{"formula": "P42/nmc-phase ZrO2 with 12.5% Gd and 6.25% Ce cation substitution, compensated by vacancies on 3.12% of the O sites", "case": "stress-free, one quasi-random Zr26Gd4Ce2O62 cell", "xc": "DFT (PBEsol)", "remark": "not checked against measurements", "shortest edge of the pseudocubic cell [Å]": 5.137, "middle edge of the pseudocubic cell [Å]": 5.154, "longest edge of the pseudocubic cell [Å]": 5.174}
{"formula": "*CH2C(CH)O → *CH2C(C)O + *H over Pt(111)", "xc": "harmonic transition-state theory on optB88-vdW//rev-vdW-DF2", "remark": "the same calculation in rev-vdW-DF2 missed its lab check on barriers", "log10 of the forward rate constant in s⁻¹ (200 °C)": 8.1, "log10 of the forward rate constant in s⁻¹ (300 °C)": 9.0, "log10 of the forward rate constant in s⁻¹ (400 °C)": 9.6, "log10 of the backward rate constant in s⁻¹ (300 °C, per site at unit coverages)": 8.1}
{"formula": "bare Ru(0001)", "case": "H2O adsorbed on a full inhibitor layer of bis(dimethylamino)dimethylsilane (bound by SiMe2(NMe2)2 → SiC6H17N2* + ½ H2; 1.9 per nm²), 1.57 nm² cell", "xc": "RPBE//r²SCAN+rVV10", "remark": "r2SCAN+rVV10 missed its lab check on layers' densities and losses; the reference surface relaxed to a lower form", "molecular adsorption energy (negative if bound) [eV]": 0.24}
{"formula": "α-quartz SiO2", "sg": "P3221", "case": "Sn on Si's site next to interstitial O, charge +2, spin 1, about C1 symmetry, nucleus: Sn with 5 O at 1.88 to 2.39 Å, part of the defect, 3.42 Å from the atom with the most spin", "xc": "DD-PBE0 on HSE06 geometries", "net spin on the atom (in its Voronoi cell) [electrons]": 0.000}
{"formula": "amorphous In-Ga-Zn oxide (In:Ga:Zn = 2:1:2)", "case": "O atom (neighbours Ga at 1.81 Å (which has 4 O), In at 2.11 Å (5 O), In at 2.16 Å (5 O); 2.63 Å from the defect) at interstitial H (charge -1; as H on metal; nearest metals In at 1.8 Å, In at 2.0 Å, In at 3.0 Å, Ga at 3.0 Å and Zn at 3.2 Å)", "xc": "r²SCAN ΔSCF", "remark": "not checked against measurements; a learned potential made the glass; usually not the lowest form at this charge; without the cell's charged background, about 0.2 eV higher per unit of positive charge", "core-level O 1s binding-energy shift (relative to its element's mean in the defect-free film) [eV]": -0.11}
{"formula": "host O atom near the interface of a-Al2O3 on a-In3GaZn2O8", "case": "1.4 Å into the amorphous Al2O3 from interface 2, total charge +1, reaction: O-H → H on another O, sought towards the channel's middle", "xc": "r2SCAN meta-GGA", "remark": "one path at one site in one model; may include a change elsewhere in the stack; not checked against measurements", "forward barrier [eV]": 0.78, "reverse barrier [eV]": 2.08, "reaction energy (final less initial state) [eV]": -1.30}
{"formula": "gaseous tetramethoxozirconium (Zr(OMe)4)", "case": "C atom (bonded to 3 H and O; one of 4 alike), isolated molecule", "xc": "r²SCAN on r²SCAN+rVV10 geometries", "Bader charge of C (ground state) [e]": 0.55, "Bader charge of C (with the core hole, counting its charge) [e]": -0.51}
{"formula": "clean W(110)", "case": "reaction [C2H3O2]* + MoOF4 → F* + [C2H3O2]MoOF3* at a full inhibitor layer of acetic acid (bound by AcOH → C2H3O2* + ½ H2; 7.4 per nm²), 1.48 nm² cell", "xc": "optB88-vdW//r²SCAN+rVV10", "remark": "not checked against measurements; a higher saddle may lie on the way; from a constrained structure, not a true saddle", "transition-state energy (relative to the separated reactants) [eV]": 1.06}
{"formula": "surface reaction CH2CH(CH2)O(ads) + O(ads) → CH2CH(CH)O(ads) + OH(ads) on Mo(111)", "xc": "rev-vdW-DF2", "C-H distance in the transition state (breaking bond) [Å]": 1.57, "H-O distance in the transition state (forming bond) [Å]": 1.20, "magnitude of the transition state's imaginary frequency (rigid slab) [cm-1]": 1320, "net Bader charge on the adsorbate in the transition state [e]": -2.19, "zero-point correction to the forward barrier [eV]": -0.16}
{"formula": "the gas-phase dissociative electron attachment e⁻ + GeMe2(iPr) → GeMe2 + iPr⁻", "xc": "ωB97M-V//ωB97X-D3(BJ)", "remark": "not checked against measurements; a structure keeps a stray imaginary mode", "thermochemical threshold energy at 0 K [eV]": 1.99}
{"formula": "non-crystalline In-Zn oxide of metal composition In:Zn = 1:2", "case": "Zn atom (bonded to 4 O; 3.96 Å from the defect) at an O vacancy holding two H (charge +2; as one H on metal and a hydroxyl; the missing O was bonded to 2 In and 2 Zn; nearest metals Zn at 2.0 Å, In at 2.1 Å, In at 2.6 Å, Zn at 3.0 Å and Zn at 3.0 Å)", "xc": "r2SCAN meta-GGA", "remark": "such values missed their lab check; a learned potential made the glass", "quadrupole coupling C_Q of ⁶⁷Zn [MHz]": 20.3, "field-gradient asymmetry η": 0.85}
{"formula": "InGaZnO4 (amorphous)", "case": "Zn atom (bonded to 4 O; 3.62 Å from the defect) at interstitial H (charge -1; as a hydroxyl; nearest metals Ga at 2.2 Å, Zn at 2.3 Å, Ga at 2.7 Å, Ga at 2.7 Å and In at 3.0 Å)", "xc": "r2SCAN meta-GGA", "remark": "such values missed their lab check; a learned potential made the glass; metals trap two of the electrons, and in HSE06 such forms are almost never as stable as charge +1", "quadrupole coupling C_Q of ⁶⁷Zn [MHz]": 16.0, "field-gradient asymmetry η": 0.63}
{"formula": "first transition state in the aqueous cleavage of the Si-O bond of Si(OH)3-OH by NH2OH (by its O)", "case": "3 further explicit waters, etchant at 1 mol/L, associative path; at this point: Si-O forms", "xc": "ωB97M-V/SMD//B3LYP-D4", "Si-O Wiberg bond order (bond to the leaving group)": 0.76, "intrinsic atomic orbital charge on the central Si [e]": 1.89, "intrinsic atomic orbital charge on the leaving O [e]": -0.93, "Si-O Wiberg bond order (forming bond)": 0.22}
{"formula": "MgO", "sg": "Fm-3m", "case": "in shear on (111) along [1-10], other stresses relaxed", "xc": "r2SCAN meta-GGA", "lowest phonon frequency (over a small supercell's wavevectors without the translations, negative if imaginary, at 14% shear strain) [THz]": 3.45}
{"formula": "Al2Cu", "sg": "I4/mcm", "case": "C-O pair (interstitial C and interstitial O), θ phase structure, 96-site supercell", "xc": "r2SCAN meta-GGA", "C-O distance (in the most stable configuration found) [Å]": 3.50}
{"formula": "transition state of the gas-phase reaction Hf(MeCp)2(CH3)2 + B(OH)(OSiH3)2 → Hf(OB(OSiH3)2)(MeCp)2(CH3) + CH4", "case": "singlet path; second reactant: a molecular model of boron's hydroxyl; surface modeled: silica", "xc": "ωB97X-D3(BJ)", "H-C distance (forming bond) [Å]": 1.50, "H-C Mayer bond order (forming bond)": 0.38}